## intermetallic MoRu in P4/mmm
LDA (VWN) results
D(E) averaged from about 0.2 eV below to about 0.2 eV above EF: 1.084 states/eV per atom
average band velocity magnitude at EF: 5.903 10⁵ m/s

## Fe2CoNi in R3m
DFT-PBE results
ΔEf: 0.06 eV per atom

## Na2BaNCl in P4/mmm
PET-OMat-S (machine-learned potential) results
bulk modulus B: 30 GPa

## In3PAsSb in Imm2
DFT (LDA) results
remark: doubtful
G_Hill: 24.95 GPa
Hill-averaged Young's modulus: 65.42 GPa
Poisson's ratio (Voigt–Reuss–Hill average): 0.311
Vickers hardness (empirical model): 3.767 GPa
longitudinal wave speed cL in a polycrystal: 4.046 km s⁻¹
transverse acoustic velocity vT in polycrystalline form: 2.119 km s⁻¹

## Ga2AlAs2Sb in P3m1, [11-20] axis strained uniaxially by +1.5%
DFT-PBEsol results
remark: without LO-TO splitting
top zone-centre optical mode: 329 cm^-1

## ordered Sn0.5Ge0.5Te in R-3m, (11-20) in-plane biaxial strain of +1%
DFT-PBEsol results
strain energy: 1.929 meV atom⁻¹
mean biaxial stress (tension positive): 1.068 GPa

## RhO2 in Fm-3m
DFT-r2SCAN results
D(E) averaged from about 0.2 eV below to about 0.2 eV above EF: 0.448 states/eV per atom
average band velocity magnitude at EF: 4.683 10⁵ m/s

## LuNbO4 in P-4m2
revPBE results
mh* (harmonic average over directions): 1.441 m₀

## intermetallic CoFePt2Ni4 in Pmmm, (001) in-plane biaxial strain of -0.8%
DFT-PBE results
magnetic moment: 1.02 Bohr magnetons per atom

## intermetallic MnCo2 in P-3m1, [1-100] axis strained uniaxially by -1%
MEAM (force field) results
strain energy: 0.704 meV atom⁻¹
uniaxial stress (+ tensile, − compressive): -1.975 GPa

## Pb2ZrRuO6 in P4/mmm
MACE-MPA-0 (machine-learned potential) results
remark: without LO-TO splitting
top zone-centre optical mode: 694 cm^-1

## ordered Ga0.75Al0.25As in P3m1
DFT-PBE results
remark: without LO-TO splitting
top zone-centre optical mode: 354 cm^-1

## PdAgNiIn in P3m1
PET-OMat-S (machine-learned potential) results
remark: without LO-TO splitting
top zone-centre optical mode: 227 cm^-1

## Sc3AlB (scandium aluminum boride) in Pm-3m, P = 6 GPa
WC results
D(E) averaged from about 0.2 eV below to about 0.2 eV above EF: 1.230 states/eV per atom

## intermetallic MnPtNi2 in Pmm2, (001) in-plane biaxial strain of +2%
DFT-PBE results
magnetic moment: 1.30 Bohr magnetons per atom

## intermetallic PdCu7 in Pmm2
EAM (force field) results
lowest optical-branch frequency at the BZ center (negative for an imaginary mode): 55.86 cm^-1